First-principles data

formula  system  theory  remark  initial-state In 1s binding-energy shift (relative to its element's mean in the defect-free film) [eV]  initial-state In 1s binding-energy shift (relative to the same atom without the defect) [eV]
low-density amorphous InGaZnO4 (5.24 g/cm³)  In atom (bonded to 6 O; 3.48 Å from the defect) at an O vacancy holding one H (charge +1; as H on metal; the missing O was bonded to 2 In and 1 Ga; nearest metals In at 2.0 Å, Ga at 2.0 Å, In at 2.1 Å, Ga at 3.0 Å and In at 3.5 Å)  r2SCAN  not checked against measurements; a learned potential made the glass; without the cell's charged background, about 0.2 eV higher per unit of positive charge; with the core hole its sign may differ  0.01  0.00